Calculated properties

* full-Heusler FeCo2Ga, -1.6% (001) biaxial strain: r2SCAN DOS near E_F (about ±0.2 eV) 0.367 states/eV per atom, average Fermi velocity 5.143 10⁵ m/s, DOS spin polarization near E_F -0.10 %, max. atomic spin moment m_s 2.903 μB, energy relative to the unstrained structure 4.733 meV/atom, mean in-plane stress (negative in compression) -3.961 GPa
* MnIr4CuAl2 (P4/mmm): r2SCAN DOS near E_F (about ±0.4 eV) 0.594 states/eV per atom, max. atomic spin moment m_s 3.629 μB